crystal, space group, method, remark, largest atomic moment [μB], magnetisation [T], lead of parallel spins over the best other order [meV per magnetic atom]
Gd12Mg3Al10Si6O48, P1, r2SCAN, the magnetic order is undecided, 6.88, 0.00, -1